Computed values

With r2SCAN, we obtain for the point defect V$_\text{K}^{0}$ in K$_{7}$Au$_{3}$O$_{2}$ (I4/mmm, #139) (μ_K at the K-rich limit) an E$_{form}$ of 1.86 eV.
Calculations on Ca2P2S6 (P21/c) with r2SCAN yield a calculated density of 2.51 g cm⁻³, an energy above the lowest-energy combination of other phases of -125 meV per atom and a cohesive energy per atom of 4.10 eV per atom.
Calculations on the (010) surface of TaMo (Cmmm) with r2SCAN yield a work function Φ of 4.76 eV.
With HSE06, we obtain for Bi$_{3}$ScO$_{6}$ (Ia$\bar{3}$, #206) a calculated bandgap of 3.25 eV.
With r2SCAN, we obtain for the (11$\bar{2}$) CoNi$_{2}$AlSi$_{5}$ surface (C2/c, #15) (without spin polarization) a work function Φ of 4.91 eV.
With r²SCAN+DMFT at 600 K, we obtain for MnMo2Te4 (C2/m) (double counting: following, kelvin: 600) a magnetic-ion character at the poorer band edge in DMFT, set to 0 if gapless or if a wide band determines the gap of 0.00 %.
Calculations on Na$_{2}$Ag$_{2}$Zn$_{15}$ (R$\bar{3}$m, #166) with r2SCAN yield an average volume per atom of 15.9 Å³/atom.
With PBEsol, we obtain for SrAuIn (Pnma, #62) a surface energy weighted by Wulff facet area fractions of 0.725 J m-2, a percentage area of the main crystallographic form in the equilibrium habit of 34 %, a degree of flatness of the equilibrium particle shape of 1.12, an elongation of the equilibrium crystal shape of 1.09, an equilibrium crystal shape (ECS) sphericity Ψ of 0.94 and an E$_{form}$ (5 nm NP) of -0.523 eV per atom.
Calculations on TiGe$_{11}$N$_{16}$ (Pm, #6) with r²SCANh yield a formation energy of -0.28 eV per atom.
With r2SCAN, we obtain for AuF (Fm-3m) a formation energy of -0.29 eV per atom.
Calculations on ZnHf$_{4}$N$_{3}$ (P6$_{3}$/mmc, #194) with PBEsol yield an average volume per atom of 13.3 Å³/atom.
With r²SCAN+rVV10, we obtain for AgRhTe$_{4}$ (P2$_{1}$/c, #14) a bulk modulus B of 74 GPa.
With r²SCAN+rVV10, we obtain for corundum-type V$_{2}$O$_{3}$ (R$\bar{3}$c, #167) (remark: the magnetic order is undecided) a highest magnetic moment on any atom of 1.35 μB, a magnetisation μ$_{0M}$ of 0.00 T and an absolute DOS spin polarization at E$_{F}$ of 0.00 %. When V2O3 (R-3c) is measured, the ordered moment is 1.2 μB (for V).
With r2SCAN, we obtain for Mg$_{7}$Au$_{2}$In (C2/m, #12) a net magnetic moment μ of 0.00 μB/atom.
With r2SCAN, we obtain for BeZnSi$_{2}$As$_{4}$ (I$\bar{4}$, #82) an average volume per atom of 20.2 Å³/atom.
With the study of a defect (r²SCAN, against HSE06's band edges), we obtain for the point defect In$_\text{i}$ in GaO (Imm2, #44) an E$_{form}$ (mid-gap Fermi level, growth conditions favoring the defect) of 1.73 eV and an interstitial formation energy at mid-gap (elemental reference) of 1.73 eV.
With r2SCAN, we obtain for the (10-14) surface of Sr3Al2O6 (R32) a γ$_{surf}$ of 1.23 J m-2.
With PBEsol, we obtain for Ni$_{6}$Zn$_{2}$B (Fm$\bar{3}$m, #225) a bulk modulus B of 201 GPa.
With r2SCAN, we obtain for the (001) surface of MoRu2 (C2/m) a γ$_{surf}$ of 2.99 J m-2.
Calculations on HfVO$_{4}$ (C2/m, #12) with r²SCAN+U yield an average volume per atom of 13.0 Å³/atom.
Calculations on the (10$\bar{1}$3) CaZrNi$_{2}$As$_{2}$ surface (P6$_{3}$/mmc, #194) (without spin polarization) with r²SCAN+rVV10 yield a γ$_{surf}$ of 1.51 J m-2.
Calculations on the (001) surface of Nb3Au2 (I4/mmm) with r2SCAN yield a H adsorption energy (r2SCAN) of -0.13 eV, a Cl adsorption energy (r2SCAN) of -1.26 eV and a r2SCAN adsorption energy of H relative to that of Cl of 1.14 eV.
Calculations on AlCr$_{4}$Te$_{8}$ (F$\bar{4}$3m, #216) with r2SCAN yield a calculated density of 5.75 g cm⁻³, an energy above the lowest-energy combination of other phases of 13 meV per atom, a cohesive energy per atom of 3.20 eV per atom and a density of states at the Fermi level of 0.40 per eV per atom.
Calculations on ordered ZnTe$_{0.2}$Se$_{0.8}$ (I$\bar{4}$, #82) with LDA yield a bulk modulus B of 68 GPa.